Computed values

1. a free-standing (111) film of 8 cation layers cut from polar orthorhombic (Pca21) ZrO2, polar axis c, in-plane lattice relaxed, with areas as cut, bare: one-shot HSE06 on r2SCAN+rVV10 orbitals and geometries (remark: not checked against measurements; the k-mesh can miss a band edge) electron affinity (from the bulk band edge, polarization's positive face) 1.20 eV, electron affinity (from the bulk band edge, polarization's negative face) 3.91 eV
2. reaction SOBr₂(g) + e⁻ → SOBr⁺(g) + Br(g) + 2e⁻: r2SCAN-D4//ωB97X-D3(BJ) (remark: not checked against measurements) thermochemical threshold energy at 0 K 11.16 eV
3. Si₃N₄ in #176, β-Si3N4-type structure, in shear on (11-20) along [0001], other stresses relaxed: DFT-PBEsol true shear stress (at 1.4% shear strain) 1.35 GPa, true shear stress (at 3.5% shear strain) 3.36 GPa, true shear stress (at 7% shear strain) 6.62 GPa, true shear stress (at 10.5% shear strain) 9.69 GPa, true shear stress (at 14% shear strain) 12.5 GPa, true shear stress (at 17.5% shear strain) 15.1 GPa
4. isolated Sr⁰–Xe⁰ atom pair, lowest electronic state found: scalar-relativistic r2SCAN highest occupied orbital energy (2.4 Å apart) -2.97 eV, highest occupied orbital energy (2.6 Å apart) -2.99 eV, highest occupied orbital energy (2.8 Å apart) -3.02 eV, highest occupied orbital energy (3 Å apart) -3.07 eV, highest occupied orbital energy (3.25 Å apart) -3.15 eV, highest occupied orbital energy (3.5 Å apart) -3.24 eV
5. AlN in #186, wurtzite structure, in compression along [10-10], other stresses relaxed: DFT-r2SCAN distance between the Al-N neighbours that the load stretches most (at 10% compressive strain) 1.888 Å, distance between the Al-N neighbours that the load stretches most (at 12% compressive strain) 1.887 Å, distance between the Al-N neighbours that the load stretches most (at 14% compressive strain) 1.888 Å, distance between the Al-N neighbours that the load stretches most (at 15% compressive strain) 1.889 Å, distance between the Al-N neighbours that the load stretches most (at 16% compressive strain) 1.892 Å
6. polar orthorhombic HfO₂ with Sn substituting for 3.12% of the cations, stress-free, one quasi-random Hf31SnO64 cell: r2SCAN+rVV10 volume per cation site 33.11 Å³, mean polar displacement of the anions from their fluorite sites 0.284 Å
7. AlIr in #221, freestanding [100]-oriented nanowire, 1.17 nm in diameter,, 24 atoms per repeat, as Al12Ir12, 300 K, current along the wire: PBEsol on rescaled r2SCAN geometries (remark: not checked against measurements) ballistic conductance 11.8 G₀, ballistic conductance per cross-sectional area 0.854 ×10¹⁵ S/m², ratio to the bulk's ballistic conductance per area 2.49, ratio to the bulk's conductivity (at the same constant relaxation time) 2.49
8. interstitial hydrogen near the interfaces of SiO₂ with the two polar faces of Al₀.₂₅Ga₀.₇₅N, 4.8 Å into the Al0.25Ga0.75N from interface 2, the N face, (000-1), of Al0.25Ga0.75N against SiO2, bonded to 1 N at charge +1, bonded to 2 Al + 1 Ga at charge -1: TASK (remark: one site in one model; shallow levels aren't counted) stable charge with the Fermi level at the VBM of Al0.25Ga0.75N 1 e, stable charge with the Fermi level at the CBM of Al0.25Ga0.75N -1 e
9. non-defect Zn-O bond near the interface of a-InGa₃Zn₂O₈ covered by a-Al₂O₃, 1.6 Å into the amorphous InGa3Zn2O8 from interface 1, total charge 0, reaction: Zn-O + H2O → Zn-OH + H-O: HISS (remark: one path at one site in one model; the bonds that change differ from those named; not checked against measurements) energy of the initial state relative to the neutral site alone and H2O in the gas -0.42 eV, energy of the transition state relative to the neutral site alone and H2O in the gas 0.54 eV, energy of the final state relative to the neutral site alone and H2O in the gas -0.04 eV
10. HfO₂ in #29, H interstitial defect, charge +1, C1 symmetry, local vibrational mode: the 3rd highest of 3, a bend or wag of H across its bond to O: RPBE at r2SCAN's lattice (remark: may lie within the host's longitudinal optical band) harmonic wavenumber 797 cm-1
11. reaction Ni(acac)2* → Ni(CH3C(O)CC(CH3)O)(acac)* + H* on Al/Ni-terminated NiAl(110) precovered with 21.9 Ni per nm², 1.64 nm² cell, acac: acetylacetonate: optB88-vdW//rev-vdW-DF2 (remark: the same calculation in rev-vdW-DF2 missed its lab check on clean surfaces' barriers; the surface itself rearranges; the program warned about an electronic state; it binds differently on the clean surface) energy of the transition state less that on the clean surface, both relative to the gas -1.75 eV
12. amorphous SiO2 with 4.1 OH per nm², reaction Ru(C6H6)(chd) → Ru(C6H6)* + chd (with further changes of bonds; Ru(C6H6)(chd) = (benzene)(1,3-cyclohexadiene)ruthenium), 1.45 nm² cell, gas at 10 Pa: transition-state theory on rev-vdW-DF2//r2SCAN+rVV10 (remark: this method missed its lab check on sticking probabilities; a lower path may exist; one patch of a glass that a learned potential made; other bonds change too; the products lie above the transition state; the slab has a lower form) Arrhenius activation energy of the reaction from the adsorbed state (250 °C) 1.52 eV, log10 of the rate constant of the reaction from the adsorbed state in s⁻¹ (250 °C) -1.8, log10 of the reaction probability per collision (250 °C) -11.8
13. intermediate of the gas-phase ligand exchange Rh(acac)(cod) + BH3 → RhH(cod) + BH2OC(CH3)(CHC(CH3)(O)), singlet, with both the old and the new bonds; acac: acetylacetonate, cod: 1,5-cyclooctadiene: PW6B95-D3(BJ)//ωB97X-D3(BJ) (remark: not checked against measurements) enthalpy at 298 K relative to the separated reactants -84.6 kJ/mol
14. W at the Mo/TaN coincidence phase boundary, (110) plane of Mo against the Ta-terminated (0001) plane of WC-type TaN, one solute atom per 1.05 nm², matched at 15:14 surface cells, rotated by 0.4°, TaN strained by 1.4% and -0.7%: RPBE (remark: the same calculation in r2SCAN missed its lab check; an idealized interface, with no sites tried inside the TaN) Rice-Wang change in the work of separation per solute atom (negative if embrittling) (solute on the Mo fracture surface) 0.02 eV
15. CH₃CC* on Al/Co-terminated CoAl(110): r2SCAN+rVV10//rev-vdW-DF2 (remark: the same calculation in rev-vdW-DF2 missed its lab check; the slab's lower magnetic state isn't used) formation energy (against CH4(g) and H2(g)) 2.99 eV
16. Ir(111), with a quarter layer of O in fcc hollows (2×2), C atom (bonded to 3 H and C; one of 3 alike) of intact adsorbed AlEt3, coverage 0.98 per nm²: PBEsol ΔSCF on r2SCAN+rVV10 geometries (remark: its lab check passed, but had no case like this; at best metastable, as a reacted form is lower) core-level C 1s binding energy (from the Fermi level, calibrated to one measured line) 283.37 eV
17. AlAs in #216, anti-phase boundary on the (110) plane, after sliding sideways from the ideal structure, under 3% tensile strain along the plane's normal, counting the work against that constant stress: LDA on r2SCAN geometries (remark: not checked against measurements) fault energy 844 mJ/m²
18. pristine Ru(0001), reaction PhPO3H2 → C6H6O3P* + H* (by O-H scission; PhPO3H2 = phenylphosphonic acid), 1.01 nm² cell: r2SCAN+rVV10 O-H distance at the transition state (a bond that the reaction breaks) 1.23 Å, lower bound on the transition state's imaginary frequency 1217 cm-1, zero-point correction to the transition-state energy (relative to the separated reactants) -0.27 eV
19. amorphous indium-gallium oxide (2:1 In:Ga), O atom (bonded to 2 In and 2 Ga; 2.71 Å from the defect) at an O vacancy (charge 0; the missing O was bonded to 1 In and 2 Ga; nearest metals Ga at 2.0 Å, In at 2.1 Å, Ga at 2.3 Å, In at 2.4 Å and In at 3.2 Å): DFT-r2SCAN (remark: such values missed their lab check; a learned potential made the glass) quadrupole coupling C_Q of ¹⁷O 3.75 MHz, field-gradient asymmetry η 0.68
20. H₂_i molecule in a-In-Ga-Zn-O at an In:Ga:Zn atomic ratio of 5:1:3, mean over sites beside voids: HISS + transition-state theory with r2SCAN prefactors (remark: a learned potential made the glass; not checked against measurements) log10 of the lowest-barrier hop's rate per second (charge 0, from H2 to one H on metal and a hydroxyl, at 100 °C) 5.8, log10 of the lowest-barrier hop's rate per second (charge 0, from H2 to one H on metal and a hydroxyl, at 250 °C) 7.6, log10 of the lowest-barrier hop's rate per second (charge 0, from H2 to one H on metal and a hydroxyl, at 400 °C) 8.6
21. isolated B⁰–Nb⁰ atom pair, lowest electronic state found, head-on collision, by centre-of-mass energy: scalar-relativistic MP2 (remark: not checked against measurements) distance of closest approach (at 1 eV) 1.395 Å, distance of closest approach (at 3 eV) 1.336 Å, distance of closest approach (at 10 eV) 1.207 Å, distance of closest approach (at 30 eV) 1.022 Å, distance of closest approach (at 100 eV) 0.792 Å, distance of closest approach (at 300 eV) 0.577 Å
22. bixbyite In₂O₃ in #206, In-site Y, charge +1, spin 1/2, on the In site with 6 O at a mean 2.19 Å, about C2 symmetry, nucleus: Y with 6 O at 2.19 to 2.30 Å, part of the defect, 3.69 Å from the atom with the most spin: DFT-HSE06 (remark: the isotropic part lacks core polarization) isotropic ⁸⁹Y hyperfine coupling a 0.06 MHz, axial ⁸⁹Y hyperfine coupling b (A∥ = a + 2b) 0.06 MHz
23. the reaction CHNH2* → NH2* + CH* on Si-terminated C54-TiSi2(111): r2SCAN+rVV10//rev-vdW-DF2 (remark: not checked against measurements) reaction energy (each species adsorbed separately) -0.97 eV
24. amorphous InGaZnO4 (cooled at 270 K/ps), Ga atom (bonded to 4 O at 1.83 to 1.91 Å), defect-free, quenched sample 2: LAK on r2SCAN geometries (remark: such values missed their lab check; a learned potential made the glass) quadrupole coupling C_Q of ⁷¹Ga 14.2 MHz
25. amorphous multicomponent oxide with In, Ga and Zn cations in a mole ratio of 2:1:1, O atom (bonded to 2 In and 1 Ga; 2.14 Å from the defect) at interstitial H (charge -1; as a hydroxyl; nearest metals In at 2.4 Å, In at 2.6 Å, Zn at 2.6 Å, In at 2.6 Å and In at 3.3 Å): HSE06 on r2SCAN geometries (remark: such values missed their lab check; a learned potential made the glass; it may ionize in a larger cell; metals trap two of the electrons, and in HSE06 such forms are almost never as stable as charge +1) quadrupole coupling C_Q of ¹⁷O 4.82 MHz
26. amorphous In-Ga-Zn oxide (In:Ga:Zn = 1:1:4), O atom (bonded to 1 In and 3 Zn at 1.96 to 2.41 Å), defect-free, quenched sample 3: HSE06 on r2SCAN geometries (remark: such values missed their lab check; a learned potential made the glass) quadrupole coupling C_Q of ¹⁷O -2.89 MHz
27. TiCl₄ on fluorinated α-Al₂O₃(1-102) with 8.2 nm⁻² terminal F and 8.2 nm⁻² bridging F, coverage 0.82 per nm², intact: r2SCAN+rVV10 (remark: the surface is metastable, as it has a lower form; at best metastable, as a reacted form is lower in r2SCAN+rVV10; a bond of the surface opens) net Bader charge on the adsorbate 0.02 e, vacuum level shift on adsorption -1.45 eV
28. formation of SiHN(C(CH₃)(NCH(CH₃)₂))(CH(CH₃)₂) and atomic hydrogen from SiH₂N(C(CH₃)(NCH(CH₃)₂))(CH(CH₃)₂) on Ni-terminated δ-Ni₂Si(100) (all species adsorbed, axes b < a < c): harmonic transition-state theory on optB88-vdW//rev-vdW-DF2 (remark: the same calculation in rev-vdW-DF2 missed its lab check on barriers) log10 of the forward rate constant in s⁻¹ (200 °C) 9.8, log10 of the forward rate constant in s⁻¹ (300 °C) 10.4, log10 of the forward rate constant in s⁻¹ (400 °C) 10.8, log10 of the backward rate constant in s⁻¹ (300 °C, per site at unit coverages) 11.6
29. the gas-phase dissociative electron attachment e⁻ + SiH2(SMe) → SiH2⁻ + SMe: ωB97M-V//ωB97X-D3(BJ) (remark: not checked against measurements) thermochemical threshold energy at 0 K 1.63 eV
30. Sb_Sn substitutional impurity in free-standing monolayer SnS with a puckered honeycomb lattice: r2SCAN+rVV10 + spin-orbit coupling (remark: one charge is never the lowest in HSE06 (negative U); such values missed their lab check) transition level above valence band (+1/0) 1.31 eV, transition level below conduction band (+1/0) 0.48 eV, transition level relative to the vacuum level (+1/0) -3.65 eV, transition level above valence band (0/-1) 1.19 eV, transition level below conduction band (0/-1) 0.59 eV, transition level relative to the vacuum level (0/-1) -3.77 eV
31. the reaction Co(CO)3(NO)(g) + 2 SiH4(g) → CoSi2(s) + 3 CO(g) + 3/2 H2(g) + NH3(g) + H2O(g): ωB97M-V with measured sublimation enthalpies and rev-vdW-DF2's formation energy of the solid (remark: this method missed its lab check) reaction enthalpy at 298 K -5.24 eV
32. CdHfO₃ (perovskite), stress-free, space group R3c, pseudocubic axes a ≤ b ≤ c: DFT (LDA) (remark: not checked against measurements) mean polar displacement of Hf along a 0.088 Å, mean polar displacement of Hf along b 0.088 Å, mean polar displacement of Hf along c 0.088 Å, ionic polarization from formal charges 42.1 μC/cm²